Simulation summary

We ran LDA on r²SCAN+rVV10 geometries on a free-standing (100) film of 6 cation layers cut from polar orthorhombic (Pca21) Hf0.5Zr0.5O2 (polar axis c, Hf and Zr in alternate planes, 1×2 cell, bare, doped with 1 Y for Hf and 1 interstitial H per 51 Å² cell, dopants in the second cation layer at the face with the lower vacuum level before doping) (remark: the same calculation in r2SCAN+rVV10 missed its lab check; includes a move of the H to the surface; the doped film is only metastable with the dopants in the middle) and found that its Y segregation energy relative to the slab centre (negative if favourable) is -1.117 eV per Y.